Crystal  Symmetry  System  Functional  DOS near EF (about ±0.4 eV) [states/eV per atom]
cubic Ru1 V7  Im3̄m, cubic  neutral vanadium-site vacancy (v_V) (next to 2 Ru and 6 V), 32 atoms/cell  DFT (r2SCAN)  1.220